The (110) surface of CrCoB (Fmmm) (5.3 Å film) was studied in r²SCAN (remark: doubtful), where its surface energy γ equals 2.80 J m-2.
Within PBEsol, Li-site Ni (Ni_Li) in FrLiWO₄ (I4̄, #82) (substitution level 1/4) (remark: doubtful: the cell isn't fully relaxed) is found to have a net spin magnetization integrated over the cell of 1 Bohr magnetons and a largest local magnetic moment (spin contribution) of 0.884 Bohr magnetons.
Within PBEsol, Mn-site Co (Co_Mn) in HfMnPd₆ (P6₃/mmc, #194) (substitution level 1/4) is found to have a DOS near EF (about ±0.4 eV) of 0.755 states/eV per atom, a near-EF spin polarization of -1.72 %, a net spin magnetization integrated over the cell of 14.53 Bohr magnetons and a largest local magnetic moment (spin contribution) of 3.906 Bohr magnetons.
Within r²SCAN, a neutral Sn vacancy in MgPtSn (F-43m) (24-atom cell) is found to have an average outward breathing displacement of the defect's nearest neighbours of 0.130 angstrom and a maximum host-atom displacement of 0.130 angstrom.
Within PET-MAD-S 1.6 (machine-learned potential), Pd6CuGa5 (P2/m) (remark: doubtful: it relaxed to a cell whose proportions differ from the given one's by over 8%) is found to have a bulk modulus B of 131 GPa.
The (11-20) surface of MgCdZnSe3 (P3m1) (8.3 Å film) was studied in LDA, where its electron affinity χ equals 4.30 eV.
The (10-10) surface of Sc8Te (P-62m) (21.7 Å film) was studied in LDA, where its work function φ equals 2.73 eV.
Within HSE06, a (0 0 1)-oriented K₂OsBr₆ surface (C2/m, #12) (17.8-Å-thick slab) is found to have an electron affinity χ of 4.64 eV.
Al-site In (In_Al) in La₃Al₂O₇ (I4/mmm, #139) (substitution level 1/8) was studied in r²SCAN, where its lattice parameter a equals 3.824 angstrom, its c lattice constant equals 20.27 angstrom, its mean dopant-site bond length (CN = 6) equals 2.082 angstrom and its per-atom volume change ΔV/V0 equals 3.060 %.
Within HSE06, the (110) surface of YbPtSb (F-43m) (6.9 Å film) is found to have a work function φ of 3.73 eV.
Within SevenNet-l3i5 (machine-learned potential), ordered ScSe₀.₅S₀.₅ (P6₃/mmc, #194) is found to have an average volume per atom of 19.2 Å³/atom.
A nanosheet of CoI₃ (R3̄, #148) (1-layer-thick film) was studied in rVV10, where its mh* (harmonic average over directions) equals 5.107 m_e.
Within PBEsol, Pd-site Zn (Zn_Pd) in Ca₃Pd₄Al₄ (I4̄2m, #121) (substitution level 1/12) is found to have a substitutional energy of 1.22 eV.
The (10-11) surface of Fe2CoNi2 (R-3m) (8.5 Å film) was studied in PBEsol+DMFT, where its largest lasting magnetic moment of any d shell in the paramagnetic regime equals 2.596 Bohr magnetons and its instantaneous d-shell moment (maximum over sites) equals 2.795 Bohr magnetons.
Within HSE06, a neutral Se vacancy defect (Vac_Se) (site 1 of 3) in HgZn₅S₃Se₃ (Pmm2, #25) (24-atom supercell) is found to have a computed widest band gap in the vicinity of the Fermi level of 2.403 eV and a computed highest occupied to lowest unoccupied eigenvalue gap of 2.403 eV.
Ag₄Sn₃Se₈ (R3̄m, #166) was studied in rev-vdW-DF2, where its DOS near EF (about ±0.4 eV) equals 0.303 states/eV per atom.